[MS-B86bl] Zn3SeTe2 (Imm2): average volume per atom = 26.9 Å³/atom
[optB88-vdW] RuRhZnSn (F-43m): electronic density of states near the Fermi level (within about 0.2 eV) = 0.339 states/eV per atom, average Fermi velocity = 6.829 10⁵ m/s
[HSE06] ScZr2Ge6 (P6/mmm): computed E_g = 0.00 eV
[rev-vdW-DF2] Y2HfAs3 (P-3m1), in the Y2HfP3 lattice: computed E_g = 0.00 eV
[LDA] TaW3N4 (Amm2) (remark: doubtful: it includes the strain energy of another functional's geometry): ΔE_f = -0.78 eV atom⁻¹
[PBEsol] ordered Hg0.4Zn0.6S (R3m) (remark: without LO-TO splitting): top zone-centre optical mode = 334 cm^-1
[r2SCAN] Mg6ZnSn (Amm2): average volume per atom = 21.4 Å³/atom
[HISS] L12 Au3Cu, sheared by +2.4% between the [110] and [001] axes: computed E_g = 0.00 eV; vs measured: unstrained Au3Cu (ordered L1_2, Pm-3m): band gap 0 eV (metallic, no gap)
[vdW-DF] Mg2Pd3Sb (P-3m1), biaxially strained by +2.4% in the (0001) plane: computed E_g = 0.00 eV
[r2SCAN] In2GaN3 (P-3m1), uniaxial [0001] strain of +1.5%, laterally clamped: total energy per atom referenced to zero strain = 3.112 meV per atom, uniaxial tensile stress (negative in compression) = 6.019 GPa
[PBEsol] TiMoCu2 (Imm2): average volume per atom = 13.5 Å³/atom
[r2SCAN] TiMo2Sn (Ama2): ΔE_f = -0.19 eV atom⁻¹
[MACE-MPA-0 (machine-learned potential)] RbC (Immm): ΔE_f = 0.24 eV atom⁻¹
[optB86b-vdW] Au3Sn6BiSb2 (C2/m), -0.75% axial strain in the [001] direction: electronic density of states near the Fermi level (within about 0.4 eV) = 0.470 states/eV per atom
[GAM] Pb2AlTaO6 (Fm-3m), under an applied pressure of 6 GPa (remark: without LO-TO splitting): top zone-centre optical mode = 803 cm^-1
[rVV10] Hf3S4Te2 (C2/m), +1% biaxial strain in the (100) plane: computed E_g = 0.00 eV